r2SCAN ΔSCF run on low-density non-crystalline InGaZnO4 (mass density 5.53 g/cm³), O atom (neighbours Ga at 1.85 Å (which has 4 O), Ga at 1.87 Å (4 O), In at 2.21 Å (5 O); 2.94 Å from the defect) at an O vacancy (charge 0; the missing O was bonded to 2 In and 1 Ga; nearest metals Ga at 1.8 Å, In at 1.8 Å, In at 2.7 Å, Ga at 2.9 Å and Zn at 3.3 Å) (remark: not checked against measurements; a learned potential made the glass) finished: E_B(O 1s) − ⟨E_B(O 1s, defect-free film)⟩ = 0.16 eV